Computed values

CaGa₄O₇ (C2/c), substitutional Pd impurity at the Ga site (site 1 of 2), 6.25% Pd / HLE17 / net spin moment of the cell: 1 μB / largest spin moment on one atom: 0.533 μB
KAuTe₂ (P4/mbm), substitutional Sb impurity at the Te site, 1 in 16 / PBEsol / net spin moment of the cell: 0.997 μB / largest spin moment on one atom: 0.189 μB